Computed values

Ti2N [P42/mnm], Ni_Ti, rich limits set by the pure elements or spontaneous vacancies, ignoring other compounds by RPBE on r²SCAN geometries (remark: not checked against measurements) => solution energy of Ni under Ti-rich conditions, relative to bulk Ni 2.39 eV, solution energy of Ni under N-rich conditions, relative to bulk Ni 0.61 eV
amorphous In-Zn oxide (In:Zn = 1:3), Zn atom (bonded to 5 O at 1.96 to 2.32 Å), defect-free, quenched sample 4 by r2SCAN (remark: such values missed their lab check; a learned potential made the glass) => QCC C_Q for Zn-67 -23.0 MHz, quadrupolar asymmetry 0.63
Ge(100)-(2×1), with one OH and one H on each dimer, and every OH on the same side of the row, band of the Ge-O stretch of OH bonded to Ge (one mode per cell) at the reacting site after the step O-H* + Hf(NEtMe)4 → O-Hf(NEtMe)3* + HNEtMe, 1.3 nm² cell by rev-vdW-DF2 (remark: the product may have lower forms) => ⟨d⟩ of the stretching bonds 1.811 Å
Si-substituted ZrO2 with the tetragonal P42/nmc structure and an Si cation fraction of 6.25%, clamped to the polar phase's (111) plane at +3% biaxial strain, in its own lowest orientation, one quasi-random Zr30Si2O64 cell by LDA (remark: the same calculation in r2SCAN+rVV10 missed its lab check; the tetragonal cell is distorted, and is tetragonal only on average) => relative energy ΔE (vs. monoclinic film) -29.7 meV per formula unit